DFT results

Crystal, Symmetry, Case, Method, Remark, Result
In2WBr6, "Fm-3m, no. 225", -, AM05, -, calculated band gap 0.00 eV
CsK2RhO2, I4/mmm, +1% biaxial strain in the (001) plane, vdW-DF-cx, -, maximum local spin moment 1.268 μB
Cr6AlP, "Pm-3, no. 200", -, GGA-PBEsol, -, bulk modulus B 253 GPa
V6Ga2C, I4/mmm, -, DFT-LDA, doubtful: it includes the strain energy of another functional's geometry, ΔEf -0.29 eV atom⁻¹
Hf4Ru3Co, "Pmmm, no. 47", (001) plane strained biaxially by +0.5%, PBEsol+DMFT, -, calculated band gap 0.00 eV
Ga6NP5, "P3m1, no. 156", (0001) plane strained biaxially by -0.5%, HSE, -, calculated band gap 0.41 eV
CsNaOsO4, "I-4, no. 82", under uniaxial strain of +2% in the [001] direction, r²SCAN, -, electron effective mass m* 4.57 mₑ
C3H5N9, "P-1, no. 2", (001) plane strained biaxially by -3%, HSEsol, -, calculated min. direct gap 4.734 eV
molybdenum triselenide, "Cmcm, no. 63", -, HISS, -, calculated band gap 0.00 eV
MnFePtNi5, "Amm2, no. 38", -, HSE, -, "near-Fermi-level density of states (DOS, window half-width ≈ 0.2 eV) 0.168 states/eV per atom; spin polarization P close to the Fermi level 19.03 %; maximum local spin moment 4.020 μB"
Mg3HgS4, P-43m, -, r²SCAN, -, elastic stiffness coefficient c44 29.09 GPa; Voigt-Reuss-Hill Poisson ratio ν_VRH 0.353; polycrystalline P-wave velocity 4.917 km/s; transverse elastic wave velocity in the polycrystal 2.341 km/s; Debye temperature ΘD from the average sound velocity 274.1 K
Cd3SiO, "Imma, no. 74", constrained to the Ca3SiO lattice, r²SCAN, -, mean nearest-neighbor separation 2.508 Å; average nearest-neighbor distance at the 2-coordinate Cd site 2.484 Å